- a single Pd adatom at a B step (with a triangular microfacet) of Pt(111): RPBE (remark: the program warned about an electronic state) energy at the step's foot relative to the terrace -0.452 eV